Formula & Space group & System & Functional & Remark & Result \\
\hline
Li2SO & P63mc & - & r2SCAN & doubtful: it includes the strain energy of another functional's geometry & energy of mixing from LiO and LiS in the P63/mmc structure 87.00 meV/atom \\
Li2GaAlO4 & C2/m & (010) surface, 7.1 Å film & PBEsol & - & theoretical band gap 2.72 eV \\